DFT results

compound, system, method, remark, Fermi contact hyperfine coupling of ⁴⁵Sc [MHz], axial ⁴⁵Sc HFC parameter b (A_∥ = A_iso + 2b) [MHz]
wurtzite gallium mononitride, "As(N)–Sc(Ga) pair, charge +2, spin 1, about Cs symmetry, nucleus: Sc with 4 N at 2.04 to 2.26 Å, 1 As at 2.52 Å and 3 Ga at 2.73 Å, part of the defect, 2.52 Å from the atom with the most spin", DD-PBE0 on HSE06 geometries, transition-metal guests' couplings missed their lab check, -11.1, -0.78